Simulation summary

| formula | space group | case | method | result |
|---|---|---|---|---|
| hexagonal TaSiC2 | P6_3mc, #186 | ordered P3m1 structure with 50% unlike-atom pairs | PBEsol | total energy with respect to the P3m1 configuration with 25% unlike-atom pairs 81.78 meV/atom |
| tetragonal InScN2 | P4/mmm, #123 | - | GW (G0W0@PBE) | calculated energy band gap 1.21 eV |